Simulation summary

Hf2N2S (space group P63/mmc) / DFT-PBEsol / E_form -1.9 eV per atom
MgSO4 (space group Cmcm), neutral missing S atom, 36-atom supercell / DFT (r2SCAN) / avg. 1NN radial relaxation around the defect (+ outward, − inward) -0.409 angstrom / largest atomic shift in the host crystal 1.124 angstrom
AlInGaPSb2 (space group C2221) / DFT (LDA) / excess enthalpy over a mechanical mixture of I-4m2 In2GaPSb2 and I-4m2 Al2GaPSb2 -3.201 meV per atom
BaTeS2 (space group P-421m), (100) facet, 3.6 Å thick film / DFT (r2SCAN) / surface energy γ 0.4 J/m2
alpha-cristobalite SiO2 (space group P43212), (100) facet, 7.6 Å thick film / DFT-PBE / calculated energy band gap 5.5 eV [measured: bulk SiO2 (amorphous): band gap 8.9 eV (approximate)]
Si3Ge2Sn (space group Imm2), (010) facet, slab thickness 8.1 Å, H-passivated / DFT-PBEsol / centre-to-centre vertical distance between the film's highest and lowest atoms other than hydrogen 6.148 angstrom / closest contact distance among atoms other than hydrogen 2.381 angstrom
alpha-CdSO4, (100) facet, 9.9 Å thick film / DFT-PBEsol (remark: doubtful: it includes the strain energy of another functional's geometry) / surface energy γ 0.5 J/m2
SnPtS4 (space group P2/m), two-dimensional crystal, N = 2 layers / DFT (LDA) / harmonic average of the effective mass of holes over crystal directions 0.807 m_e